At the r2SCAN level, the (001) surface of Na2InAlSn4 in P21 shows a surface energy of 0.7 J/m².